According to HSE06, a Se atom occupying a F lattice site (Se_F) (site 2 of 3) in monoclinic BaBOF3 (No. 14) (1-in-24 replacement) has a unit-cell parameter a of 4.842 Å, a unit-cell parameter b of 16.08 Å, a unit-cell parameter c of 4.397 Å, an average distance from the dopant site to its 14 nearest neighbors of 3.294 Å and a relative change in volume per atom of 6.289 %.
According to r²SCAN, ScSbTe (Pnma) has a unit-cell parameter a of 7.617 Å, a unit-cell parameter b of 4.099 Å, a unit-cell parameter c of 9.851 Å, a density of 6.356 g/cm³, a mean nearest-neighbor separation of 2.988 Å and a shortest interatomic contact of 2.877 Å.